Computed values

bare W(110), reaction [C4H9S]* + HfCp(OMe)3 → OMe* + [C4H9S]Hf(C5H5)(OMe)2 (HfCp(OMe)3 = (cyclopentadienyl)trimethoxohafnium) at a full inhibitor layer of butanethiol (bound by BuSH → C4H9S* + ½ H2; 6.1 per nm²), 1.48 nm² cell by r2SCAN+rVV10 (remark: not checked against measurements; an inhibitor lifts off the surface, over an unknown barrier; from a constrained structure, not a true saddle) → transition-state energy (relative to the separated reactants) 6.43 eV, activation barrier (from the adsorbed state) 6.88 eV
bare Cu(111), reaction [C3H7O]* + Hf(NMe2)4 → NMe2* + [C3H7O]Hf(NMe2)3 (Hf(NMe2)4 = tetrakis(dimethylamido)hafnium) at a full inhibitor layer of isopropanol (bound by iPrOH → C3H7O* + ½ H2; 3.4 per nm²), 1.48 nm² cell by r2SCAN+rVV10 (remark: not checked against measurements; from a constrained structure, not a true saddle) → transition-state energy (relative to the separated reactants) 0.14 eV, activation barrier (from the adsorbed state) 0.79 eV
Ru (0001), bare, reaction Ru(tmm)(CO)3 → Ru(tmm)(CO)2* + CO* (Ru(tmm)(CO)3 = tricarbonyl(trimethylenemethane)ruthenium) at a full inhibitor layer of (dimethylamino)dimethyl(octyl)silane (bound by SiMe2(nOct)(NMe2) → SiC12H28N* + ½ H2; 1.9 per nm²), 1.57 nm² of surface per supercell by r2SCAN+rVV10 (remark: not checked against measurements; the top may be a constrained point on the way into the layer) → transition-state energy (relative to the separated reactants) -0.33 eV, shift of the transition-state energy by the inhibitor (inhibited less uninhibited surface, each at its best site) 3.61 eV
OH-covered m-HfO₂(1̄11) (terminal hydroxyls: 2.3 nm⁻², bridging hydroxyls: 2.3 nm⁻²), reaction O-[C3H9Si]* + MoCl5 → O-MoCl4* + [C3H9Si]Cl at a full inhibitor layer of (dimethylamino)trimethylsilane (bound by SiMe3(NMe2) + H* → SiC3H9* + C2H7N; 3.1 per nm²), less one molecule per cell,, 1.31 nm² of surface per supercell by r2SCAN+rVV10 (remark: not checked against measurements; other bonds change too; the reference layer relaxed to a lower form) → transition-state energy (relative to the separated reactants) -0.61 eV, activation barrier (from the adsorbed state) 0.79 eV, reaction energy (from the separated reactants to the adsorbed products) -2.40 eV, reaction energy (from the separated reactants to the separated products) -2.09 eV
TiN (100), bare, reaction Mo(CO)6 → Mo(CO)5* + CO* at a full inhibitor layer of methanesulfonic acid (bound by MeSO3H → CH3SO3* + ½ H2; 5.6 per nm²), 1.78 nm² of surface per supercell by optB88-vdW//r2SCAN+rVV10 (remark: not checked against measurements; from a constrained structure, not a true saddle; its electronic state is in doubt) → transition-state energy (relative to the separated reactants) 6.65 eV, activation barrier (from the adsorbed state) 7.11 eV, shift of the transition-state energy by the inhibitor (inhibited less uninhibited surface, each at its best site) 7.47 eV
a-SiO₂ slab with 4.1 surface OH per nm², reaction [C2H3O2]* + RuCpEt(CO)2 → [C2H3O2]Ru(C5H5)Et(CO)* + CO (RuCpEt(CO)2 = dicarbonyl(cyclopentadienyl)(ethyl)ruthenium) at a full inhibitor layer of acetic acid (bound by AcOH + OH* → C2H3O2* + H2O; 3.4 per nm²), 1.45 nm² of surface per supercell by rev-vdW-DF2//r2SCAN+rVV10 (remark: not checked against measurements; an unconfirmed saddle; one patch of a glass that a learned potential made; the slab has a lower form) → transition-state energy (relative to the separated reactants) 1.81 eV, activation barrier (from the adsorbed state) 2.47 eV